crystal	space group	system	functional	remark	result
orthorhombic InGa<sub>2</sub>P<sub>2</sub>Sb	Imm2, orthorhombic	Ge-on-P substitution (Ge<sub>P</sub>) (next to 4 Ga), 1 in every 10 substituted	r2SCAN+rVV10+SOC	doubtful: it includes the strain energy of another functional's geometry	substitution energy 0.90 eV
Cs2Rb2HgBi2	R-3m	(11-20) surface, 15.9 Å film	hybrid DFT (HSE06)	-	E<sub>surf</sub> 0.19 J/m²
ZrWCoSi2	I-4m2	(100) surface, 5.6 Å film	HISS	-	DOS within ~0.2 eV of E<sub>F</sub> 0.307 states/eV per atom; spin polarization near E<sub>F</sub> 27.93 %; largest atomic spin magnetic moment 1.849 μ_B
tetragonal ordered BaCoSi<sub>0.25</sub>Ge<sub>0.75</sub>	I4mm, tetragonal	-	DFT (PBEsol)	-	V/N 25.6 Å³ per atom
hexagonal Ti₄AuN₃	P6₃/mmc, #194	B_N defect (site 2 of 2), 5.56% B doping	r2SCAN+SOC	-	DOS within ~0.4 eV of E<sub>F</sub> 0.435 states/eV per atom
MoI3	Pmmn	Te substituting for I (site 2 of 4), 1 in 24	rVV10	-	total spin moment per cell 1 μ_B
(100) tetragonal CaIr<sub>2</sub>GaSi surface	P4/nmm, tetragonal	film thickness 6.2 Å	DFT (PBEsol)	-	DOS within ~0.2 eV of E<sub>F</sub> 0.420 states/eV per atom
Sc2SnN	-	(11-20) film, about 10 Å thick (on the ordered crystal's own axes), with Lu for the outermost Sc	DFT (PBEsol)	-	DOS within ~0.2 eV of E<sub>F</sub> 0.462 states/eV per atom
Li3PS4	Pmn21	neutral P-on-S antisite (site 1 of 3), 32-atom cell	hybrid DFT (HSE06)	doubtful	calculated maximum gap around the Fermi energy 1.633 eV
(100) orthorhombic Ta<sub>3</sub>Pd surface	Cmmm, orthorhombic	film thickness 3.4 Å	r2SCAN+SOC	-	work function Φ 4.35 eV
orthorhombic Ca<sub>2</sub>Ga<sub>2</sub>O<sub>5</sub>	Ima2, orthorhombic	C-on-O substitution (C<sub>O</sub>) (4-fold site), 1 in every 20 substituted	hybrid DFT (HSE06)	doubtful: two programs disagree under PBEsol	largest atomic spin magnetic moment 1.099 μ_B
Co3Ag2Cu3	P3m1	Pt substituting for Cu (site 2 of 3), 8.33% Pt	DFT (r2SCAN)	-	a 2.634 Å; unit cell dimension c 17.31 Å; mean distance between the dopant and its 12 nearest neighbours 2.619 Å; atomic volume change ΔΩ/Ω<sub>0</sub> 0.986 %